DFT results

According to r²SCAN+rVV10, the reaction Ru(tmm)(CO)3 → Ru(tmm)(CO)2* + CO (Ru(tmm)(CO)3 = tricarbonyl(trimethylenemethane)ruthenium) at a full inhibitor layer of CF3COOH (bound by CF3COOH + NH2* → C2O2F3* + NH3; 3.4 per nm²), less one molecule per cell, on amorphous Si3N4 with 4.3 NH2 and 4.3 NH per nm² (1.16 nm² cell) (remark: an unconfirmed saddle; one patch of a glass that a learned potential made; the slab has a lower form) has a reacting Ru-N distance at the transition state of 2.94 Å and a reacting Ru-C distance at the transition state of 2.73 Å.